Computed values

With rev-vdW-DF2//r2SCAN+rVV10, we obtain for the reaction OH* + OctSH → C8H17S* + H2O (OctSH = 1-octanethiol) on amorphous SiO2 surface with an OH density of 4.1 nm⁻² (2.90 nm² cell) (remark: not checked against measurements; one patch of a glass that a learned potential made; the slab has a lower form) a reaction energy to the adsorbed products, relative to the separated reactants of -0.62 eV, an energy of the separated products relative to the separated reactants of -0.09 eV and an E_des of the gaseous product of 0.54 eV. Calculations on an O atom (neighbours Ga at 1.84 Å (which has 4 O), Ga at 1.86 Å (4 O), In at 2.17 Å (5 O)) in In-Ga-O in the amorphous phase (In:Ga at. ratio 1:1) (defect-free, quenched sample 3, 1 eV broadening, energy scale calibrated to ZnO's measured peak) with LAK with a full core hole on r2SCAN geometries (remark: not checked against measurements; a learned potential made the glass) yield an O K-edge XAS peak cross-section (1st of 2 peaks) of 1.12 Mb and an O K-edge XANES peak height (absolute cross section, 2nd of 2 peaks) of 0.60 Mb. Calculations on V_O near the nitrided SiO2/polar-face 4H-SiC interface (2.3 Å into the amorphous SiO2 from interface 2, the C face, (000-1), of 4H-SiC against nitrided SiO2, at a site bonded to 2 Si) with r2SCAN (remark: one site in one model; shallow levels aren't counted) yield a stable charge state at the VBM of 4H-SiC of 2 e and a q(EF = EC), 4H-SiC of 0.00 e. Calculations on a Zn atom (bonded to 5 O; 3.48 Å from the defect) at an O vacancy (charge +2; the missing O was bonded to 2 In and 2 Zn; nearest metals Zn at 1.7 Å, In at 2.6 Å, Ga at 3.0 Å, Zn at 3.1 Å and Zn at 3.2 Å) in a-In–Ga–Zn–O with cation ratio In:Ga:Zn = 1:1:2 with LAK on r2SCAN geometries (remark: such values missed their lab check; a learned potential made the glass; includes a lasting rearrangement of the glass) yield a ⁶⁷Zn quadrupolar coupling constant C_Q of 36.4 MHz. With B2GP-PLYP-D3(BJ)//ωB97X-D3(BJ), we obtain for the gas-phase dissociative electron attachment e⁻ + AsH2Ph → AsHPh + H⁻ (remark: not checked against measurements) a thermodynamic threshold energy at 0 K of 2.42 eV. Calculations on a neutral He atom interacting with a neutral N atom in vacuum (lowest electronic state found, relative to the separate atoms) with scalar-relativistic r2SCAN (remark: not checked against measurements) yield a pair interaction energy at an interatomic distance of 0.25 Å of 263.9 eV, a pair interaction energy at an interatomic distance of 0.3 Å of 176.3 eV, a pair interaction energy at an interatomic distance of 0.35 Å of 120.2 eV, a pair interaction energy at an interatomic distance of 0.4 Å of 83.10 eV, a pair interaction energy at an interatomic distance of 0.45 Å of 58.21 eV and a pair interaction energy at an interatomic distance of 0.5 Å of 41.27 eV. Calculations on the reaction PhSH → SPh* + H* (by S-H scission, opening one of the surface's Si-N bonds; PhSH = benzenethiol) on amorphous Si3N4 film surface with NH2 and NH site densities of 4.3 and 4.3 nm⁻², respectively (1.16 nm² cell) with r2SCAN+rVV10 (remark: this method missed its lab check on barriers; a lower path may exist; its edge-sharing tetrahedra may be unusually reactive; one patch of a glass that a learned potential made; the slab has a lower form) yield an activation energy from the adsorbed state of 0.72 eV and a transition-state energy relative to the separated reactants of -0.10 eV. Calculations on one Nb atom on free-standing graphene with a four-atom hole (one C and its three neighbours) with RPBE on r2SCAN+rVV10 geometries (remark: the same calculation in r2SCAN+rVV10 missed its lab check) yield an adsorption energy at the most stable site, relative to the isolated atom (positive = bound) of 4.93 eV and an energy change from an adatom on the pristine sheet to the most stable site of -4.20 eV. With detailed balance with unit sticking on RPBE//rev-vdW-DF2, we obtain for AlCpI2 adsorbed on Al-terminated Al3Ta(110) (remark: the same calculation in rev-vdW-DF2 missed its lab check on binding energies) a log10(k_des/s⁻¹) at 200 °C of 6.4, a log10(k_des/s⁻¹) at 300 °C of 8.4 and a log10(k_des/s⁻¹) at 400 °C of 9.7. With r2SCAN+rVV10, we obtain for Ti-doped polar orthorhombic HfO2 (Pca2₁) with Ti on 6.25% of cation sites ((001) film at +2% biaxial strain, one quasi-random Hf30Ti2O64 cell, single domain, axis 1 the long one and 3 along the polarization as counted from fluorite) (remark: not checked against measurements) a stiffness tensor element c11 of 213 GPa, a stiffness tensor element c22 of 372 GPa, a stiffness tensor element c33 of 366 GPa, a stiffness tensor element c23 of 106 GPa, a stiffness tensor element c13 of 54 GPa and a stiffness tensor element c12 of 56 GPa. With r2SCAN, we obtain for an O atom (bonded to 3 In and 1 Ga; to 2 In and 1 Ga without the defect; 2.51 Å from the defect) at an O vacancy holding one H (charge -1; as H on metal; the missing O was bonded to 2 In and 1 Ga; nearest metals Ga at 1.9 Å, In at 2.0 Å, In at 2.2 Å, Zn at 3.3 Å and Zn at 3.4 Å) in low-density amorphous InGaZnO4 (4.75 g/cm³) (remark: not checked against measurements; a learned potential made the glass; the structure isn't a minimum in HSE06; metals trap two of the electrons, and in HSE06 such forms are almost never as stable as charge +1; without the cell's charged background, about 0.2 eV higher per unit of positive charge; with the core hole its sign may differ) an O 1s BE shift (initial state only) vs. mean O BE of the defect-free film of 0.36 eV and an initial-state O 1s core-level shift (CLS) from the same atom's binding energy in the pristine structure of 0.53 eV. Calculations on the reaction SiH2Cl* → SiH2* + Cl* (decomposition of an adsorbed fragment; the group's Cl moves to a surface Si atom that is three or more bonds from its site, and its Si atom bonds to a surface Si atom that is two bonds from its site) at the two atoms of one dimer (Si-SiH2Cl and Si-Cl) on otherwise clean Si(001)-2×1, strained by +3.0% in its plane (2.51 nm² cell) with r2SCAN+rVV10 (remark: this method missed its lab check on barriers; a bare dimer is flat rather than buckled in some state; on this stretched face a flat dimer may be lower; the path was followed in a higher electronic state) yield an activation energy from an intermediate of 0.84 eV, a reverse barrier of 1.55 eV and a ΔE‡_overall, largest rise from any state to a subsequent one of 0.84 eV. With HSE06 on r2SCAN+rVV10 geometries, we obtain for a freestanding HfO2 membrane with (100) faces and 8 cation layers, derived from the polar oIII polymorph (Pca2_1) (polar axis c, bare) (remark: not checked against measurements) a γ_surf (mean of both faces) of 1.53 J/m^2, a relative energy with the bulk monoclinic (P21/c) phase set to zero of 374.6 meV per cation, an energy of the uncleaved crystal above the bulk monoclinic phase (space group P21/c) of 72.4 meV per cation and an absolute vacuum-level difference between the two surfaces of 0.00 eV. Calculations on the elementary step CHCHCCHCHC* + O* → CCHCHCCHC* + OH* on Ru(10-11) with optB88-vdW//rev-vdW-DF2 (remark: not checked against measurements) yield a reaction energy relative to isolated adsorbed species, without coadsorbate interactions of 0.09 eV. Calculations on gaseous Hf(NMe2)(OMe) (name: (dimethylamido)(methoxo)hafnium) with ωB97M-V//ωB97X-D3(BJ) (remark: not checked against measurements) yield a vertical ionization potential of 6.36 eV and an adiabatic ionization energy of 6.02 eV. With r2SCAN+rVV10, we obtain for a freestanding (-111)-oriented monoclinic HfO2 (P21/c) thin film with a thickness of 6 cation layers (bare, doped with 1 Zr for Hf per 44 Å² cell, dopants in the middle layers) (remark: not checked against measurements) a solution energy (taking up monoclinic ZrO2 and giving off monoclinic HfO2) of 0.007 eV per Zr and a magnitude of the doping-induced change in the vacuum-level step of 0.03 eV.